Simulation summary

formula & system & theory & remark & In 3d BE shift vs. mean In BE of the defect-free film [eV] \\
\hline
a-InGaZnO4 (cooling rate 3 K/ps) & In atom (neighbours O at 2.03, 2.13, 2.16, 2.22 and 2.29 Å; nearest metal Zn at 3.07 Å; 2.91 Å from the defect) at interstitial H (charge +1; as a hydroxyl; nearest metals Zn at 2.4 Å, Zn at 2.4 Å, In at 2.6 Å, Zn at 2.7 Å and In at 2.9 Å) & HSE06 ΔSCF on r²SCAN geometries & not checked against measurements; a learned potential made the glass; without the cell's charged background, about 0.2 eV higher per unit of positive charge & 0.30 \\